compound, space group, theory, remark, ΔE_mix vs. I4/mmm CsAuH3 and I4/mmm RbAuH3 [meV/atom]
ordered Cs0.5Rb0.5AuH3, #119, LDA (VWN), doubtful: it includes the strain energy of another functional's geometry, 5.958